CaYSe₂ [Fd3̄m, No. 227] / DFT-r2SCAN / calculated density 4.804 g cm⁻³ / average nearest-neighbor distance 2.908 Å / lattice constant a 11.66 Å
AuPd4 [Immm] / DFT-r2SCAN / calculated density 13.40 g cm⁻³ / average nearest-neighbor distance 2.759 Å / lattice constant a 2.802 Å / unit-cell parameter b 3.927 Å / lattice parameter c 14.03 Å / closest interatomic contact involving gold 2.802 Å